Computed values

compound; symmetry; system; theory; remark; substitution energy [eV]
RuIr3; P4/mmm; substitutional Cu on the Ir site (CuIr) (next to 8 Ir and 4 Ru), 1 out of 24; r2SCAN+rVV10; -; 0.74
SrAgO2; P4/mmm; substitutional N on the O site (NO), 1 out of 16; MACE-MPA-0 (machine-learned potential); -; 4.08
Ba2CdSe2F2; P-4m2; substitutional O on the F site (OF) (site 1 of 2), 1 out of 8; SevenNet-0 (machine-learned potential); -; 2.84
ZrAuZn2; F-43m; substitutional Ni on the Zn site (NiZn) (next to 4 Au and 4 Zn), 1 out of 16; MACE-MPA-0 (machine-learned potential); -; 0.15
ZrTi2TaN4; P2/m; Pb substituting for Zr, 1 in 4; r²SCAN; -; 7.97
MgCd2STe2; Cm; substitutional I on the Te site (ITe) (next to 2 Cd and 2 Mg), 1 out of 12; r2SCAN+D4; -; 0.80
AuAg2SiSe4; I-42m; substitutional Sb on the Si site (SbSi), 1 out of 4; PBEsol; -; 0.97
Y3InN2; P63/mmc; substitutional Lu on the Y site (LuY) (3-fold site), 1 out of 18; PBEsol; -; -0.07
Ta2WSe2Te4; P3m1; substitutional Br on the Se site (BrSe) (site 1 of 2), 1 out of 8; HSE06; doubtful: it includes the strain energy of another functional's geometry; 1.24
Ta; Im-3m; substitutional Mg (MgTa), 1 out of 32; PBEsol; -; 1.22
Nb6Zn7; R-3m; W substituting for Nb (15-fold site), 1 in 24; r²SCAN; -; 0.69
alpha-PbO2-type SnO2; Pbcn; substitutional P on the O site (PO), 1 out of 16; r²SCAN; -; 6.33